Calculated properties

r2SCAN meta-GGA gives Y6Zn3AlGa2 (Immm) (+3.6% uniaxial strain along [001]) a lattice parameter along the a axis of 5.051 Å, a b of 7.042 Å, a c-axis length of 15.70 Å, a ρ of 5.330 g/cm³, a mean nearest-neighbour (NN) spacing of 3.075 Å and a shortest Zn nearest-neighbour distance of 3.064 Å.

r2SCAN meta-GGA gives HfTiSi2O8 (C222) a lattice parameter along the a axis of 5.166 Å, a b of 9.538 Å, a c-axis length of 5.172 Å, a ρ of 5.350 g/cm³, a mean nearest-neighbour (NN) spacing of 1.811 Å and a shortest Hf nearest-neighbour distance of 1.994 Å.

r2SCAN meta-GGA predicts that Ti4GaSn (P-6m2) (ε_biax = -4.5% in the (11-20) plane) has a lattice parameter along the a axis of 4.503 Å, a c-axis length of 5.302 Å, a ρ of 6.540 g/cm³, a mean nearest-neighbour (NN) spacing of 2.604 Å, a shortest Ga nearest-neighbour distance of 2.593 Å and a longest Ga bond length in the first coordination shell of 3.011 Å.

r2SCAN meta-GGA gives Ba2AuCuAs2 (Amm2) a lattice parameter along the a axis of 9.166 Å, a b of 4.476 Å, a c-axis length of 7.746 Å, a ρ of 7.158 g/cm³, a mean nearest-neighbour (NN) spacing of 2.867 Å and an average bond length from Cu to its 3 closest atoms of 2.583 Å.

r2SCAN meta-GGA gives Cu2GeS2Te (Cm) a lattice parameter along the a axis of 6.803 Å, a b of 11.46 Å, a c-axis length of 3.934 Å, a ρ of 5.194 g/cm³, a mean nearest-neighbour (NN) spacing of 2.323 Å and an average bond length from Ge to its 2 closest atoms of 2.245 Å.

In experiments on unstrained BiVO4 (dreyerite, I41/amd), the density is 6.25 g/cm³ (X-ray). In experiments on unstrained BiVO4 (dreyerite, zircon type, I41/amd), a = 7.303, c = 6.458 Å. HSE06 hybrid DFT gives zircon-type bismuth vanadate (ε_biax = +1.5% in the (001) plane) a lattice parameter along the a axis of 7.421 Å, a c-axis length of 6.354 Å, a ρ of 6.149 g/cm³, a mean nearest-neighbour (NN) spacing of 1.827 Å, a shortest V nearest-neighbour distance of 1.704 Å and a longest V bond length in the first coordination shell of 1.704 Å.

r2SCAN meta-GGA predicts that PdPtAgGa (I4/mmm) (ε_biax = -1% in the (001) plane) has a lattice parameter along the a axis of 4.084 Å, a c-axis length of 14.58 Å, a ρ of 13.08 g/cm³, a mean nearest-neighbour (NN) spacing of 2.656 Å, a shortest Pd nearest-neighbour distance of 2.617 Å and a longest Pd bond length in the first coordination shell of 3.198 Å.

DFT (PBEsol) predicts that Ti4NbCo5 (P4/mmm) has a lattice parameter along the a axis of 2.888 Å, a c-axis length of 15.39 Å, a ρ of 7.489 g/cm³ and a mean nearest-neighbour (NN) spacing of 2.521 Å.

r2SCAN meta-GGA predicts that Sc4Se3STe2 (C2) (ε_biax = -1% in the (010) plane) has a lattice parameter along the a axis of 6.553 Å, a b of 12.75 Å, a c-axis length of 6.553 Å, a ρ of 4.455 g/cm³, a mean nearest-neighbour (NN) spacing of 2.666 Å and a shortest Te nearest-neighbour distance of 2.889 Å.

HSE06 hybrid DFT gives Zn2HfO4 (C2/m) (+0.5% biaxial strain in the (010) plane) a lattice parameter along the a axis of 11.24 Å, a b of 3.247 Å, a c-axis length of 5.210 Å, a ρ of 6.815 g/cm³, a mean nearest-neighbour (NN) spacing of 1.955 Å and a shortest Zn nearest-neighbour distance of 1.904 Å.

r2SCAN meta-GGA gives Sr3PdAs4 (Immm) (ε_biax = -1.2% in the (001) plane) a lattice parameter along the a axis of 4.727 Å, a b of 5.755 Å, a c-axis length of 15.81 Å, a ρ of 5.166 g/cm³, a mean nearest-neighbour (NN) spacing of 2.737 Å and a shortest Pd nearest-neighbour distance of 2.502 Å.

r2SCAN meta-GGA gives Hf2Mo (Cmcm) a lattice parameter along the a axis of 3.382 Å, a b of 14.21 Å, a c-axis length of 4.929 Å, a ρ of 12.70 g/cm³, a mean nearest-neighbour (NN) spacing of 2.724 Å and a shortest Mo nearest-neighbour distance of 2.704 Å.